compound, space group, case, method, result
monoclinic Au2Co2Ti3Hf, Cm, under 15 GPa pressure, MS2, density of states within about 0.4 eV of the Fermi energy 0.778 states/eV per atom
orthorhombic Al5TaTi6, Cmmm, -, HSE06 hybrid DFT, density of states within about 0.4 eV of the Fermi energy 0.521 states/eV per atom
trigonal Al4In2N3As3, P3m1, at the lattice parameters of Ga2Al4N3As3, DFT (PBEsol), density of states within about 0.4 eV of the Fermi energy 0.134 states/eV per atom
Mo6Al7, R-3m, +1% uniaxial strain along [0001], r²SCAN+D3(BJ), "density of states within about 0.4 eV of the Fermi energy 0.532 states/eV per atom; strain energy per atom 1.502 meV per atom; uniaxial stress (+ tensile, − compressive) 3.404 GPa"
Sb3AsS3, R-3m, -1.5% biaxial strain in the (0001) plane, rev-vdW-DF2, density of states within about 0.4 eV of the Fermi energy 0.133 states/eV per atom; strain energy per atom 3.293 meV per atom; mean biaxial stress (tension positive) -1.348 GPa
monoclinic Mo2TiHfSi8, P2, -, rev-vdW-DF2, density of states within about 0.4 eV of the Fermi energy 0.352 states/eV per atom
monoclinic Fe2Mn2Sc4Si3Ge, Pm, "+3% biaxial strain in (010), no Poisson relaxation", HSE12, density of states within about 0.4 eV of the Fermi energy 0.254 states/eV per atom; degree of spin polarisation around E_F -53.58 %; maximum local spin moment 4.138 μ_B
monoclinic CoTi4Se8, C2/m, -, AM05, density of states within about 0.4 eV of the Fermi energy 0.619 states/eV per atom; degree of spin polarisation around E_F -25.49 %; maximum local spin moment 1.456 μ_B
trigonal ReTi3Se8, P-3m1, -, rev-vdW-DF2, density of states within about 0.4 eV of the Fermi energy 0.579 states/eV per atom; degree of spin polarisation around E_F 14.26 %; maximum local spin moment 0.655 μ_B
trigonal Si6C5Sn, P3m1, under 1.5 GPa pressure, LDA+SOC, density of states within about 0.4 eV of the Fermi energy 0.249 states/eV per atom
tetragonal MoCaO3, I4/mcm, -, DFT (PBEsol), density of states within about 0.4 eV of the Fermi energy 0.462 states/eV per atom
Ta3TiMn8Al4, Pm-3m, -, DFT (PBEsol), density of states within about 0.4 eV of the Fermi energy 0.747 states/eV per atom; degree of spin polarisation around E_F -75.72 %; maximum local spin moment 1.259 μ_B
hexagonal ReB2, P63/mmc, -, DFT-LDA, density of states within about 0.4 eV of the Fermi energy 0.353 states/eV per atom
Ruddlesden–Popper Ru2Sr3O7, I4/mmm, -0.8% equibiaxial strain in (001), r2SCAN meta-GGA, density of states within about 0.4 eV of the Fermi energy 0.259 states/eV per atom; degree of spin polarisation around E_F -81.26 %; maximum local spin moment 1.428 μ_B; strain energy per atom 2.218 meV per atom; mean biaxial stress (tension positive) -2.824 GPa
tetragonal CuZn7O8, P4/mmm, +2% equibiaxial strain in (110), DFT (PBEsol), density of states within about 0.4 eV of the Fermi energy 0.137 states/eV per atom; degree of spin polarisation around E_F -12.16 %; maximum local spin moment 0.261 μ_B; strain energy per atom 6.752 meV per atom; mean biaxial stress (tension positive) 5.548 GPa
Ni3GeTe2, P63/mmc, -, r²SCAN+rVV10, density of states within about 0.4 eV of the Fermi energy 0.540 states/eV per atom